compound	case	method	remark	electronic part of the thermal conductivity (WF law, r2SCAN, 300 K) [W m⁻¹ K⁻¹]	phonon thermal conductivity [W m⁻¹ K⁻¹]	lattice contribution to thermal conductivity in the isotopically pure limit [W m⁻¹ K⁻¹]	phonon thermal conductivity for a grain size of 100 nm [W m⁻¹ K⁻¹]	phononic thermal diffusivity [mm²/s]	heat capacity at constant volume (C_v) [MJ/(m³ K)]	heat-capacity-weighted anharmonic linewidth (% of frequency)
NiAs-type ScTe	at a temperature of 300 K	r²SCAN+rVV10	metallic, and in good metals electrons carry most of the heat; the lattice part leaves out scattering by electrons, so may be too high	17	11	11	7.2	6.9	1.56	1.0